Compound; Space group; Case; Theory; Result
TmTi2Pd9; P4/mmm; (001) surface, sites: 2; RPA, on RPBE's structures; adsorption energy ΔE_ads of H at the random-phase approximation (RPA) level -0.53 eV
ScRhZn; Cmcm; (130) surface; RPA, on RPBE's structures; adsorption energy ΔE_ads of H at the random-phase approximation (RPA) level -0.52 eV
tetragonal YMn2Si2(001) surface; I4/mmm, no. 139; sites: 1; RPA, on RPBE's structures; "adsorption energy ΔE_ads of H at the random-phase approximation (RPA) level -0.28 eV; adsorption energy ΔE_ads of N at the random-phase approximation (RPA) level -1.26 eV; hydrogen adsorption energy minus nitrogen adsorption energy within the random-phase approximation (RPA) 0.98 eV"
Ru2TiGe; Fm-3m; (110) surface; RPA, on RPBE's structures; adsorption energy ΔE_ads of H at the random-phase approximation (RPA) level -0.84 eV
rock-salt TiN; Fm-3m; (100) surface, sites: 1; RPA, on RPBE's structures; "adsorption energy ΔE_ads of H at the random-phase approximation (RPA) level 0.29 eV; adsorption energy ΔE_ads of N at the random-phase approximation (RPA) level 1.42 eV; hydrogen adsorption energy minus nitrogen adsorption energy within the random-phase approximation (RPA) -1.13 eV"
Mg2Cu; Fddd; (001) surface, sites: 1; RPA, on RPBE's structures; "adsorption energy ΔE_ads of H at the random-phase approximation (RPA) level -0.29 eV; CO adsorption energy (RPA) -0.37 eV; adsorption energy difference (H minus CO) in the random phase approximation 0.08 eV"
triclinic Pd4Cu5Al(100) surface; P-1, no. 2; -; RPA, on RPBE's structures; "adsorption energy ΔE_ads of H at the random-phase approximation (RPA) level -0.30 eV; CO adsorption energy (RPA) -0.84 eV; adsorption energy difference (H minus CO) in the random phase approximation 0.54 eV"
orthorhombic Ni3B(011) surface; Pnma, no. 62; sites: 1; RPA, on RPBE's structures; "adsorption energy ΔE_ads of H at the random-phase approximation (RPA) level -0.58 eV; adsorption energy ΔE_ads of S at the random-phase approximation (RPA) level -1.72 eV; hydrogen adsorption energy minus sulfur adsorption energy within the random-phase approximation (RPA) 1.14 eV"
rhombohedral Mg4NiRh3(11-20) surface; R-3m, no. 166; -; RPA, on RPBE's structures; adsorption energy ΔE_ads of H at the random-phase approximation (RPA) level -0.80 eV
hexagonal TiAs(0001) surface; P63/mmc, no. 194; sites: 1; RPA, on RPBE's structures; adsorption energy ΔE_ads of H at the random-phase approximation (RPA) level -1.05 eV
tetragonal Pt5CdAs(001) surface; P4/mmm, no. 123; -; RPA, on RPBE's structures; "adsorption energy ΔE_ads of H at the random-phase approximation (RPA) level -0.48 eV; CO adsorption energy (RPA) -1.26 eV; adsorption energy difference (H minus CO) in the random phase approximation 0.79 eV"
orthorhombic Zr4C3O(010) surface; Cmmm, no. 65; sites: 1; RPA, on RPBE's structures; adsorption energy ΔE_ads of H at the random-phase approximation (RPA) level 0.06 eV
rhombohedral Ti4C3N(0001) surface; R-3m, no. 166; sites: 1; RPA, on RPBE's structures; adsorption energy ΔE_ads of H at the random-phase approximation (RPA) level -0.78 eV
Sr4Pd3Ge; Pmm2; (001) surface; RPA, on RPBE's structures; "adsorption energy ΔE_ads of H at the random-phase approximation (RPA) level -0.47 eV; CO adsorption energy (RPA) -1.05 eV; adsorption energy difference (H minus CO) in the random phase approximation 0.58 eV"
AuCu3-type YPd3(111) surface; -; sites: 1; RPA, on RPBE's structures; "adsorption energy ΔE_ads of H at the random-phase approximation (RPA) level -0.83 eV; adsorption energy ΔE_ads of S at the random-phase approximation (RPA) level -1.96 eV; hydrogen adsorption energy minus sulfur adsorption energy within the random-phase approximation (RPA) 1.13 eV"
cubic NiIrSi(111) surface; F-43m, no. 216; sites: 1; RPA, on RPBE's structures; adsorption energy ΔE_ads of H at the random-phase approximation (RPA) level -0.45 eV
tetragonal Ta4N5(001) surface; I4/m, no. 87; sites: 1; RPA, on RPBE's structures; adsorption energy ΔE_ads of H at the random-phase approximation (RPA) level -0.16 eV
eta-Hf3N2; R-3m; (0001) surface, sites: 1; RPA, on RPBE's structures; adsorption energy ΔE_ads of H at the random-phase approximation (RPA) level -1.22 eV
Hf3Cu4Si4; Immm; (001) surface, sites: 1; RPA, on RPBE's structures; "adsorption energy ΔE_ads of H at the random-phase approximation (RPA) level -0.88 eV; CO adsorption energy (RPA) -2.34 eV; adsorption energy difference (H minus CO) in the random phase approximation 1.46 eV"
cubic Pd7Ag(111) surface; Fm-3m, no. 225; -; RPA, on RPBE's structures; "adsorption energy ΔE_ads of H at the random-phase approximation (RPA) level -0.56 eV; CO adsorption energy (RPA) -1.52 eV; adsorption energy difference (H minus CO) in the random phase approximation 0.96 eV"
hexagonal PtSn(10-10) surface; -; sites: 1; RPA, on RPBE's structures; adsorption energy ΔE_ads of H at the random-phase approximation (RPA) level -0.10 eV
Th3IrTe2; C2/m; (001) surface, sites: 1; RPA, on RPBE's structures; adsorption energy ΔE_ads of H at the random-phase approximation (RPA) level -0.80 eV
tetragonal CaIrP(112) surface; I41md, no. 109; -; RPA, on RPBE's structures; adsorption energy ΔE_ads of H at the random-phase approximation (RPA) level -0.66 eV
tetragonal Zr2Si(101) surface; I4/mcm, no. 140; sites: 1; RPA, on RPBE's structures; "adsorption energy ΔE_ads of H at the random-phase approximation (RPA) level -1.03 eV; adsorption energy ΔE_ads of N at the random-phase approximation (RPA) level -2.50 eV; hydrogen adsorption energy minus nitrogen adsorption energy within the random-phase approximation (RPA) 1.47 eV"
Ti4MoIr3; I4/mmm; (001) surface, sites: 1; RPA, on RPBE's structures; adsorption energy ΔE_ads of H at the random-phase approximation (RPA) level -0.60 eV
tetragonal NaNi4As3(001) surface; P4/mmm, no. 123; sites: 1; RPA, on RPBE's structures; adsorption energy ΔE_ads of H at the random-phase approximation (RPA) level 0.06 eV
orthorhombic ZrGe3(010) surface; Cmcm, no. 63; sites: 1; RPA, on RPBE's structures; adsorption energy ΔE_ads of H at the random-phase approximation (RPA) level -0.21 eV
hexagonal Zr2Ni3Si(10-10) surface; P63/mmc, no. 194; sites: 1; RPA, on RPBE's structures; adsorption energy ΔE_ads of H at the random-phase approximation (RPA) level -1.06 eV
HfMoN; P4/nmm; (001) surface, sites: 1; RPA, on RPBE's structures; adsorption energy ΔE_ads of H at the random-phase approximation (RPA) level 0.48 eV
monoclinic RhPdB(10-1) surface; P21/m, no. 11; sites: 1; RPA, on RPBE's structures; adsorption energy ΔE_ads of H at the random-phase approximation (RPA) level -0.62 eV